Computed values

At the GGA-PBEsol level, La3GaBr3 (Pm-3m, No. 221) (remark: doubtful: it includes the strain energy of another functional's geometry) shows a formation energy per atom of -1.53 eV atom⁻¹. At the r²SCAN level, MgPbN2 (R-3m, No. 166) (remark: doubtful: it includes the strain energy of another functional's geometry) shows a formation energy per atom of 0.11 eV atom⁻¹. At the DFT-LDA level, HgZn5STe5 (P3m1, No. 156) shows a formation energy per atom of -0.28 eV atom⁻¹. At the r²SCAN level, LaYGa2O6 (P4/mmm) shows a formation energy per atom of -2.84 eV atom⁻¹. According to GGA-PBEsol, Sn5Ge4C (R3m) has a formation energy per atom of 0.34 eV atom⁻¹. According to r²SCAN, CdHgSTe (P4/mmm, No. 123) has a formation energy per atom of -0.26 eV atom⁻¹. According to rev-vdW-DF2, Pb3P2As4Cl4 (P3m1, No. 156) has a formation energy per atom of -0.17 eV atom⁻¹. At the GGA-PBE level, SbNbCl8 (Cmmm, No. 65) (remark: doubtful: it includes the strain energy of another functional's geometry) shows a formation energy per atom of -0.97 eV atom⁻¹. According to PET-MAD-S 1.6 (machine-learned potential), MgCdZnS3 (P3m1, No. 156) has a formation energy per atom of -1.04 eV atom⁻¹. According to MACE-MPA-0 (machine-learned potential), FeCoPtNi (Pmmm, No. 47) has a formation energy per atom of -0.14 eV atom⁻¹. At the GGA-PBE level, BaN2 (I4/mmm, No. 139) shows a formation energy per atom of -0.75 eV atom⁻¹. Experiment gives BaN2 (C2/c) a formation enthalpy of -41 kcal/mol (298 K). At the PET-OMat-S (machine-learned potential) level, Sn3C2Ge (P3m1) shows a formation energy per atom of 0.72 eV atom⁻¹.